Computed values

Q: What does optB88-vdW//rev-vdW-DF2 give for the decomposition of surface-bound CH2NH to surface-bound CH2N and hydrogen adatom on Mo(321) (remark: not checked against measurements)?
A: The reaction energy E_rxn, non-interacting separate adsorbates is -0.83 eV.

Q: What does rev-vdW-DF2 with HSE06 band edges give for a Si-for-Ga substitution (Si_Ga) in zinc-blende gallium(III) antimonide (space group No. 216) (chemical potentials referenced to the elemental phases) (remark: an unsure finite-size correction; not checked against measurements)?
A: The defect formation energy at mid-gap is 1.03 eV and the most stable charge state with the Fermi level at midgap is 1 e.

Q: What does LDA give for (Ca, Hf)-codoped w-GaN with Ca on 25% and Hf on 25% of cation sites (stress-free, Ga24Ca12Hf12N48 SQS supercell, one configuration, monodomain) (remark: not checked against measurements)?
A: The elastic constant C11 is 220 GPa, the elastic constant C12 is 130 GPa, the elastic constant C13 is 116 GPa, the elastic constant C33 is 155 GPa and the elastic constant C44 is 62 GPa.

Q: What does LAK on r2SCAN geometries give for a Ga atom (with a share of the trapped electrons; neighbours O at 1.92, 1.92 and 1.97 Å; nearest metal Zn at 2.57 Å; 1.65 Å from the defect) at an O vacancy (charge 0; the missing O was bonded to 1 Ga and 3 Zn; nearest metals Zn at 1.5 Å, Ga at 1.7 Å, Zn at 2.0 Å, Zn at 3.1 Å and Zn at 3.2 Å) in a-Ga-Zn-O (cation ratio Ga:Zn = 1:2) (remark: such values missed their lab check; a learned potential made the glass)?
A: The ⁷¹Ga C_Q is -23.1 MHz and the electric field gradient asymmetry parameter is 0.28.

Task: estimate the a collision-limit estimate on r2SCAN-D4//PBE0-D3(BJ) result for the gas-phase reaction Hf(CH2SiMe3)(NMe2)3 → Hf(NMe2)3 + CH2SiMe3 (remark: not checked against measurements).
Answer: log10(k∞,max/s⁻¹) at 200 °C -14.6, log10(k∞,max/s⁻¹) at 300 °C -8.4 and log10(k∞,max/s⁻¹) at 400 °C -4.1

Q: What does HSE06 (partly with r2SCAN force constants) + T-matrix and Boltzmann transport give for a Sb-for-P substitution (Sb_P) in zinc-blende indium monophosphide (space group No. 216) (neutral, defect concentration 1 × 10²⁰ cm⁻³) (remark: the same calculation in r2SCAN missed its lab check)?
A: The reduction in lattice thermal conductivity at 300 K is 56 % and the Δ(1/κ) at 300 K is 18 m K/kW.

Task: estimate the r2SCAN ΔSCF on r2SCAN+rVV10 geometries result for an N atom (bonded to 2 C and Si, and to Ti of the surface) of intact adsorbed SiMe3(NMe2) on bare TiN(100) (coverage 0.86 per nm²) (remark: not checked against measurements; the hole is probably overscreened in this small cell).
Answer: shift in nitrogen 1s binding energy, after adding the work function of the surface without adsorbate, from that of N bonded to 2 C and one Si in N,N-dimethyltrimethylsilylamine vapour -0.41 eV and electronic relaxation component of the N 1s core-electron binding energy (CEBE) shift from N coordinated by 2 C and one Si in gas-phase N,N-dimethyltrimethylsilylamine, corrected by adding the adsorbate-free substrate's work function -1.97 eV

Task: estimate the DD-PBE0 on HSE06 geometries result for interstitial O in α-Al2O3 (space group R-3c) (charge -1, spin 1/2, about C2 symmetry, nucleus: Al with 6 O at 1.86 to 1.99 Å, 2.78 Å from the atom with the most spin, mean of 2 alike) (remark: this charge is never the stable one; the isotropic part lacks core polarization).
Answer: ²⁷Al isotropic hyperfine coupling constant -0.60 MHz and axial hyperfine coupling constant b of ²⁷Al with A∥ = a + 2b 0.55 MHz

Task: estimate the ωB97M-V/C-PCM//B3LYP-D4 result for the aqueous reaction HF + SiHF3 → SiF4 + H2 (undissociated molecules at 1 mol/L in pure water, no explicit solvent) (remark: checked against only a few measurements).
Answer: free-energy change ΔG from reactants to products at 25 °C -102.1 kJ mol⁻¹

Q: What does PBEsol on rescaled r2SCAN geometries give for F trapped at a vacancy of Sc in Al3Sc (space group Pm-3m) (remark: not checked against measurements)?
A: The log₁₀ cv for 50% F trapping at 100 °C (cv in vacancies per host atom) is -13.1, the log₁₀ cv for 50% F trapping at 400 °C (cv in vacancies per host atom) is -7.5 and the log₁₀ cv for 50% F trapping at 800 °C (cv in vacancies per host atom) is -4.8.

Task: estimate the RPBE result for B_i diffusion in face-centered cubic elemental rhodium (path: the lowest for long-range travel) (remark: the same calculation in PBEsol missed its lab check).
Answer: minimum eigenvalue of ΔPij = Pij(saddle) − ⟨Pij(ground state)⟩, averaged over orientations, P being the elastic dipole tensor (positive for expansion) -0.4 eV, middle eigenvalue of ΔP = P_saddle − ⟨P_ground state⟩, with ⟨ ⟩ the average over orientations (positive for lattice expansion) 8.0 eV and largest eigenvalue of ΔPij = Pij(saddle) − ⟨Pij(ground state)⟩ averaged over orientations (positive for lattice expansion) 8.0 eV

Q: What does PBEsol give for the band of the symmetric C-H stretch of CH3 bonded to Si (2 modes per cell) at the reacting site before the step O-H* + O-SiMe2(NMe2)* → (O)2SiMe2* + HNMe2 (earlier: SiMe2(NMe2)2 binds at O-H and loses NMe2 as HNMe2) on SiO2 (amorphous, surface OH: 4.1 nm⁻²) (A_cell = 1.5 nm²) (remark: such values missed their lab check in r2SCAN+rVV10; one small patch, and a learned potential made the glass)?
A: The intensity-weighted mean harmonic frequency is 2954 cm-1.

Task: estimate the r2SCAN+rVV10 result for a free-standing (001) film of 6 cation layers cut from monoclinic (P21/c) HfO2 (with 1 × (O replaced by NH) on each face per 26 Å² cell) (remark: the same calculation in HSE06 missed its lab check; sensitive to the arrangement of H; the k-mesh can miss a band edge).
Answer: depth of the bulk valence band maximum below the average of the two surface vacuum levels 6.76 eV

Q: What does r2SCAN+rVV10 give for polar o-HfO2 with 6.25% of the cations replaced by Si ((111) film, +1% biaxial strain, one Hf30Si2O64 SQS) (remark: not checked against measurements)?
A: The orientationally averaged static dielectric constant, clamped cell is 24.6, the clamped out-of-plane dielectric constant of the film (static) is 24.3, the average high-frequency dielectric constant ε∞ is 4.63, the long-axis (a) static dielectric constant, strain-clamped is 18.8, the static dielectric constant along b at fixed strain is 27.5 and the low-frequency dielectric constant along [001], the polar axis, at constant strain is 27.6.

Q: What does r2SCAN on HSE06 geometries give for a vacancy on the B sublattice (V_B) in boron nitride (space group No. 216) (charge -2, spin 1/2, about C3v symmetry, nucleus: N with 4 B at 1.56 to 1.59 Å, 2.44 Å from the atom with the most spin, mean of 3 alike) (remark: in a test radical the isotropic part was over 25% off the all-electron value)?
A: The a_iso(¹⁴N) is 8.89 MHz and the b(¹⁴N) in A∥ = a + 2b is 2.60 MHz.

Q: What does DLPNO-CCSD(T)/CBS//B3LYP-D4 plus ωB97M-V/SMD solvation give for Si–Si bond scission in SiH3-SiH3 (Si cluster model) by aqueous OH⁻ (plus 3 explicit H2O, etchant conc. 1 M, proceeding associatively) (remark: this method missed its lab check)?
A: The effective activation Gibbs energy at 25 °C (maximum rise above the lowest preceding minimum, reactants included) is 56.0 kJ mol⁻¹ and the per-bond log10 TST rate (rate in s⁻¹) for 1 M etchant at T = 25 °C is 3.0.

Task: estimate the B2GP-PLYP-D3(BJ)//ωB97X-D3(BJ) result for the gas-phase dissociative ionization e⁻ + HfCl2(OMe) → HfCl(OMe)⁺ + Cl + 2 e⁻ (remark: not checked against measurements).
Answer: thermochemical reaction threshold ΔE(0 K) 11.92 eV

Q: What does r2SCAN give for InAs:Se (F-43m, N_Se = 6.6×10²⁰ cm⁻³, 3.7% of As sites) (regular array of uncharged dopant atoms, r2SCAN+rVV10-optimized cell of the undoped host, spin-orbit effects omitted) (remark: the same calculation in HSE06 missed its lab check; the sampled k-points may miss some valleys)?
A: The blue shift of the absorption edge of the undoped host at the same electron concentration in jellium is 1.438 eV, the electron optical mass in the jellium-doped pure host at equal carrier density is 0.238 m0 and the unscreened plasma energy ħω_p of the undoped host at the same electron density in jellium is 1.95 eV.

Q: What does CCSD(T)//ωB97X-D3(BJ) give for the polar dissociation of an isolated SnBr2I molecule to SnBrI⁺ and Br⁻ by electron impact (remark: not checked against measurements)?
A: The thermochemical reaction threshold ΔE(0 K) is 7.28 eV.

Q: What does LC-ωPBE-D3(BJ)/SMD//B3LYP-D4 give for Si-Si cleavage by F⁻(aq) in SiGeSn modeled as the Si(SiH3)(SnH3)(OH)-SiH3 cluster (plus 3 explicit H2O, etchant conc. 1 M, proceeding associatively) (remark: this method missed its lab check)?
A: The ΔGPC relative to isolated reactants (T = 25 °C) is -33.1 kJ mol⁻¹.

Task: estimate the r2SCAN+rVV10 result for HfCl4 adsorbed on a full inhibitor layer of (dimethylamino)trimethylsilane (bound by SiMe3(NMe2) + H* → SiC3H9* + C2H7N; 2.7 per nm²) on a-WO3 with 4.1 OH/nm² (W native oxide model) (slab cell with a surface area of 1.46 nm²) (remark: not checked against measurements; one patch of a glass that a learned potential made).
Answer: molecular E_ads, negative for exothermic adsorption -0.41 eV

Q: What does r2SCAN with semicore states give for a Ga atom (bonded to 4 O at 1.81 to 1.86 Å) in amorphous phase of InGaZnO4 (270 K/ps quench) (quenched structure 6, no defects) (remark: such values missed their lab check; a learned potential made the glass)?
A: The ⁷¹Ga C_Q is 16.6 MHz.

Q: What does HISS give for interstitial O near the SiO2/Si(110) interface (7.9 Å into the Si from interface 1, bonded to 2 Si at charge 0) (remark: one site in one model; shallow levels aren't counted)?
A: The stable defect charge state q from VBM to CBM of Si is 0.00 e.

Task: estimate the HSE06 ΔSCF result for a Ge atom (bonded to 1 O at 1.78 Å and 3 Ge at 2.42 to 2.50 Å; 0.9 Å into the Ge from the interface) in a stack of SiO2 on Ge(001) (remark: atoms' shifts narrowly missed their lab check; one small model of the interface).
Answer: Ge 2p chemical shift from the average binding energy in the bulk-like region of the elemental Ge 0.41 eV

Q: What does r2SCAN with half a core hole give for an O atom (of a hydroxyl; neighbours Ga at 1.89 Å (which has 4 O), In at 2.17 Å (6 O); H at 0.994 Å; 0.99 Å from the defect) at interstitial H (charge +1; as a hydroxyl; nearest metals Ga at 2.4 Å, In at 2.5 Å, Ga at 2.7 Å, Ga at 2.8 Å and In at 3.2 Å) in a-In–Ga–Zn–O with cation ratio In:Ga:Zn = 2:2:1 (smeared by 1 eV, energy axis anchored to the peak position measured for ZnO) (remark: such values missed their lab check; a learned potential made the glass)?
A: The oxygen K-edge photoabsorption onset (defined by σ reaching 0.25 Mb) is 533.31 eV, the intensity-weighted mean energy of the O K-edge absorption (528–548 eV) is 540.34 eV, the O K-edge XAS peak position (1st of 2 peaks) is 534.1 eV and the energy of the 2nd of 2 peaks in the O K-edge XANES is 540.1 eV.

Task: estimate the binary-encounter-Bethe (BEB) theory on Hartree-Fock orbitals with an ωB97M-V threshold result for gaseous AuO (name: gold monoxide) (remark: not checked against measurements; Hartree-Fock's electronic state may differ from DFT's).
Answer: ⟨σ_ion v⟩ for Maxwellian electrons at kT_e = 2 eV 1.4e-16 m³/s, ⟨σ_ion v⟩ for Maxwellian electrons at kT_e = 3 eV 1.2e-15 m³/s, ⟨σ_ion v⟩ for Maxwellian electrons at kT_e = 5 eV 8.5e-15 m³/s and ⟨σ_ion v⟩ for Maxwellian electrons at kT_e = 10 eV 4.6e-14 m³/s

Task: estimate the DD-RSH-CAM result for an interstitial Al atom (Al_i) in zircon-type hafnium(IV) silicate (remark: a lower state may be missing; the guest may have taken a host atom's site; this method missed its lab check).
Answer: ε(1-/1+) − Ev 6.81 eV and Ec − ε(1-/1+) 2.05 eV

Q: What does r2SCAN+rVV10 give for the reaction [C4H9S]* + AlMe2(OiPr) → Me* + [C4H9S]AlMe(OiPr) (AlMe2(OiPr) = isopropoxodimethylaluminium) at a full inhibitor layer of butanethiol (bound by BuSH → C4H9S* + ½ H2; 6.1 per nm²), less one molecule per cell, on bare copper(111) (slab cell with a surface area of 1.48 nm²) (remark: not checked against measurements; the separated products may be too high)?
A: The overall reaction energy, separated reactants to separated products is 1.02 eV.

Q: What does DD-r2SCAN give for Cl at a substitutional site (Cl_Si) in elemental silicon-I (total spin moment of 0 μB in the +1 charge state and 1 μB in the 0 charge state) (remark: the spin is unsure; may be a broken-symmetry spin state; such values missed their lab check)?
A: The emission FWHM at 0 K for electron capture in charge state +1 is 0.03 eV and the 0 K emission peak width (FWHM) for capture of a VBM hole by the 0 charge state is 0.08 eV.

Task: estimate the HSE06 on r2SCAN geometries result for an O atom (neighbours Ga at 1.86 Å (which has 4 O), Ga at 1.91 Å (4 O), Ga at 2.04 Å (4 O); 2.67 Å from the defect) at an O vacancy holding one H (charge 0; as H on metal; the missing O was bonded to 2 In and 1 Ga; nearest metals In at 1.8 Å, Ga at 1.9 Å, In at 2.4 Å, Ga at 3.2 Å and Ga at 3.3 Å) in a-In-Ga-O (cation ratio In:Ga = 1:2) (remark: a learned potential made the glass; it may ionize in a larger cell; this form is never the stable one in HSE06).
Answer: s-projected atomic spin population (PAW sphere) 0.006 electrons and α minus β p-electron population in the atom's PAW sphere 0.033 electrons

Task: estimate the r2SCAN+rVV10 result for polar orthorhombic (Pca21) HfO2 with Y on 6.25% of the cation sites and Nb on 6.25% of the cation sites (stress-free, one quasi-random Hf28Y2Nb2O64 cell, lowest unconstrained path found for polarization reversal in 32 formula units) (remark: not checked against measurements).
Answer: ferroelectric switching energy barrier 57.0 meV per formula unit

Q: What does r2SCAN + spin-orbit coupling give for Hf2Ga3 (space group No. 43) (r2SCAN-relaxed structure, c < a < b)?
A: The Sharvin conductance per unit area through the (111) plane is 0.449 ×10¹⁵ S/m².